Simulation summary

According to DFT-HSE06, Y on C's site in C in Fd-3m (charge 0, spin 1/2, about Cs symmetry, nucleus: C with 4 C at 1.51 to 1.56 Å, 2.19 Å from the atom with the most spin, mean of 2 alike) has a ¹³C hyperfine tensor eigenvalue with the smallest absolute value of 26.0 MHz, a principal ¹³C hyperfine coupling constant of intermediate magnitude of 26.2 MHz, a largest-magnitude principal value of the ¹³C hyperfine tensor of 35.0 MHz and a part of the ¹³C hyperfine constant a<sub>iso</sub> due to core-electron spin polarization of -2.24 MHz.